Simulation summary

Formula & Case & Method & Remark & Si 2p3/2 core-level shift relative to Si bonded to H and 3 Cl in gas-phase SiHCl3 [eV] & Initial-state part of the Si 2p3/2 shift (relative to Si bonded to H and 3 Cl in gaseous SiHCl3) [eV] & Final-state (screening) part of the Si 2p3/2 shift (relative to Si bonded to H and 3 Cl in gaseous SiHCl3) [eV] \\
\hline
α-cristobalite SiO2(101) surface with 4.9 single silanol groups per nm² & Si atom (in ClH2OSi; bonded to H, O and Cl, and to O of the surface) of the adsorbed product of the step O-SiHCl2* + H2O → O-SiHCl(OH)* + HCl (earlier: SiHCl3 binds at O-H and loses Cl as HCl), areal coverage of 0.61 per square nanometer & r²SCAN ΔSCF on r²SCAN+rVV10 geometries & not checked against measurements; the product may have lower forms & -1.05 & -0.81 & -0.24 \\